| Compound | Symmetry | System | Theory | Result | measured |
|---|---|---|---|---|---|
| hexagonal Ti2CN | P6_3/mmc, #194 | - | DFT-r2SCAN | ρ_calc 5.06 g/cm^3; ΔE vs. competing phases 121 meV atom⁻¹; cohesive energy 6.82 eV/atom; density of states at the Fermi level 0.33 per eV per atom | - |
| orthorhombic KBiHfS4 | Pmm2, #25 | - | DFT-r2SCAN | ρ_calc 4.53 g/cm^3; cohesive energy 4.35 eV/atom | - |
| hexagonal KTcCuH9 | P-6m2, #187 | - | DFT-r2SCAN | ρ_calc 3.16 g/cm^3; cohesive energy 2.75 eV/atom | - |
| orthorhombic LaAgAu | Pnma, #62 | - | DFT-r2SCAN | ρ_calc 10.23 g/cm^3; cohesive energy 4.03 eV/atom; density of states at the Fermi level 0.801 per eV per atom | - |
| rhombohedral BiCuF6 | R-3m, #166 | - | DFT-r2SCAN | ρ_calc 6.97 g/cm^3; cohesive energy 3.47 eV/atom | - |
| orthorhombic CrVO4 | Pnc2, #30 | - | DFT-r2SCAN | ρ_calc 4.76 g/cm^3; cohesive energy 5.72 eV/atom | - |
| orthorhombic Ac2O2Se | Amm2, #38 | - | DFT-PBE | ρ_calc 7.63 g/cm^3; ΔE vs. competing phases 16 meV atom⁻¹; cohesive energy 6.27 eV/atom | - |
| MnTiBr5 | C2/m | - | r²SCAN+U+rVV10 | ρ_calc 4.27 g/cm^3; ΔE vs. competing phases 8 meV atom⁻¹ | - |
| NaSbSe2 | R-3m | - | DFT-r2SCAN | ρ_calc 4.86 g/cm^3; cohesive energy 2.89 eV/atom | NaSbSe2 (β, NaCl type, high-temperature modification, Fm-3m): density = 4.68 g/cm³ (directly measured, not X-ray density) |
| orthorhombic YMn2PdO6 | Cmmm, #65 | - | r²SCAN+U | ρ_calc 5.88 g/cm^3; density of states at the Fermi level 0.25 per eV per atom | - |
| orthorhombic BaZn2Bi2 | Pnma, #62 | - | DFT-r2SCAN | ρ_calc 7.63 g/cm^3; ΔE vs. competing phases 5 meV atom⁻¹; cohesive energy 2.40 eV/atom; density of states at the Fermi level 0.023 per eV per atom | - |
| tetragonal CsPb | P4_2/nmc, #137 | - | DFT-r2SCAN | ρ_calc 5.50 g/cm^3; cohesive energy 2.14 eV/atom | - |
| rhombohedral ScFe6Co6 | R-3m, #166 | - | DFT-r2SCAN | ρ_calc 7.81 g/cm^3; ΔE vs. competing phases 58 meV atom⁻¹; cohesive energy 4.82 eV/atom; density of states at the Fermi level 0.39 per eV per atom | - |
| orthorhombic Au12S3Br4 | Fmm2, #42 | - | r²SCAN+rVV10 | ρ_calc 9.98 g/cm^3; cohesive energy 3.24 eV/atom | - |
| orthorhombic LuCoGa | Pnma, #62 | - | DFT-r2SCAN | ρ_calc 10.26 g/cm^3; ΔE vs. competing phases 57 meV atom⁻¹; cohesive energy 4.37 eV/atom; density of states at the Fermi level 0.69 per eV per atom | - |
| hexagonal Pu(OH)3 | P6_3, #173 | - | r²SCAN+rVV10 | ρ_calc 7.47 g/cm^3; ΔE vs. competing phases 61 meV atom⁻¹; cohesive energy 4.70 eV/atom | - |
| tetragonal OsCl4 | I4/mmm, #139 | - | r²SCAN+rVV10 | ρ_calc 4.75 g/cm^3; cohesive energy 3.18 eV/atom; density of states at the Fermi level 0.218 per eV per atom | OsCl4 (phase not stated): density = 4.38 g/cm³ (293 K) |
| monoclinic Pb25O42 | Cm, #8 | treated as non-magnetic | r²SCAN+rVV10 | ρ_calc 8.62 g/cm^3; cohesive energy 3.99 eV/atom | - |
| L10 VRh | - | - | DFT-PBE | ρ_calc 9.34 g/cm^3; ΔE vs. competing phases 23 meV atom⁻¹; cohesive energy 5.93 eV/atom; density of states at the Fermi level 1.12 per eV per atom | - |
| IrPSe | P213 | - | rev-vdW-DF2 | ρ_calc 10.05 g/cm^3; ΔE vs. competing phases 15 meV atom⁻¹ | density = 10.3 g/cm³ (pyrite type, 298 K, ordered, X-ray density) |
| monoclinic Na3GdI6 | C2, #5 | - | r²SCAN+rVV10 | ρ_calc 4.35 g/cm^3; ΔE vs. competing phases 8 meV atom⁻¹; cohesive energy 3.15 eV/atom | - |
| monoclinic SrSeO3 | P2_1/c, #14 | - | DFT-PBE | ρ_calc 4.25 g/cm^3; cohesive energy 4.61 eV/atom | - |
| tetragonal SrMgPH | P4/nmm, #129 | - | DFT-r2SCAN | ρ_calc 3.04 g/cm^3; ΔE vs. competing phases 16 meV atom⁻¹; cohesive energy 3.26 eV/atom | - |
| HfNi3Al2 | P-3m1 | - | DFT-r2SCAN | ρ_calc 8.61 g/cm^3; ΔE vs. competing phases 38 meV atom⁻¹; cohesive energy 5.20 eV/atom; density of states at the Fermi level 0.26 per eV per atom | - |
| hexagonal As2S3 | P6_3cm, #185 | - | vdW-DF-cx | ρ_calc 3.42 g/cm^3; ΔE vs. competing phases 26 meV atom⁻¹ | As2S3 (phase not stated): density = 3.43 g/cm³ (300 K) |
| monoclinic Mg2FeO4 | C2/c, #15 | - | r²SCAN+U | ρ_calc 3.79 g/cm^3; ΔE vs. competing phases 47 meV atom⁻¹ | - |
| NaMnN2 | I-42d | - | DFT-r2SCAN | ρ_calc 3.46 g/cm^3; ΔE vs. competing phases 98 meV atom⁻¹; cohesive energy 3.77 eV/atom; density of states at the Fermi level 0.23 per eV per atom | - |
| tetragonal Co5Pt13Sn2 | P4/mmm, #123 | - | DFT-PBE | ρ_calc 16.87 g/cm^3; ΔE vs. competing phases 48 meV atom⁻¹; cohesive energy 5.32 eV/atom; density of states at the Fermi level 1.06 per eV per atom | - |
| tetragonal Y2HfWO8 | I-4, #82 | - | DFT-r2SCAN | ρ_calc 7.45 g/cm^3; cohesive energy 7.18 eV/atom | - |
| orthorhombic Rb2CuVS4 | Fddd, #70 | - | r²SCAN+rVV10 | ρ_calc 3.32 g/cm^3; ΔE vs. competing phases 12 meV atom⁻¹; cohesive energy 4.08 eV/atom | - |
| orthorhombic TiO(IO3)2 | Cmc2_1, #36 | - | r²SCAN+rVV10 | ρ_calc 4.66 g/cm^3; cohesive energy 3.99 eV/atom | - |
| Ti3Os | Pm-3n | - | DFT-r2SCAN | ρ_calc 8.87 g/cm^3; ΔE vs. competing phases 123 meV atom⁻¹; cohesive energy 5.86 eV/atom; density of states at the Fermi level 1.12 per eV per atom | - |